First-principles data

With HSE06@PBE, we obtain for a (010) slab of KO3I (space group P2_1/m, #11) (film thickness 12.7 Å) a calculated direct band gap of 4.662 eV. In experiments on bulk KO3I (P1), the optical gap is 4.02 eV (single crystal, 298 K, optical absorption edge).

With N12, we obtain for a thin (100)-oriented layer of TiWCu (≈8-Å-thick layer with the outermost Cu substituted by Pt, indices in the ordered crystal's lattice basis) a DOS near EF (about ±0.2 eV) of 0.928 states/eV per atom.

Calculations on a neutral Ge antisite on the Pd site (Ge_Pd) in SrPdRhGe2 (space group P4/nmm, #129) (30 atoms/cell) with HSE yield a DOS near EF (about ±0.4 eV) of 0.285 states/eV per atom.

With GGA-PBEsol, we obtain for Sb substituting for Sn in SrLaFeSnO6 (space group Pc) (1 in 4) (remark: not the ground state) a substitution energy E_sub of 0.65 eV.

With HSE, we obtain for Te substituting for S in Mg3CdS4 (space group P-43m) (1 in 16) a substitution energy E_sub of 1.20 eV.

Calculations on a (010) slab of InAl2As3 (space group Cc, #9) (film thickness 6.2 Å) with HSE yield a mean nearest-neighbor separation of 2.465 angstrom, a film thickness t from the outermost nuclear positions of 4.465 angstrom and a smallest interatomic separation of 2.413 angstrom.

Calculations on a neutral Au antisite on the Al site (Au_Al) (8-fold site) in La3Au8Al3 (space group P-1, #2) (28-atom supercell, elemental reference states) with HSE (remark: doubtful: it includes the strain energy of another functional's geometry) yield a ΔEf of 1.03 eV.

With HSE, we obtain for MoSe2 (space group Pa-3, #205) a net spin moment of 0.67 μ_B/atom.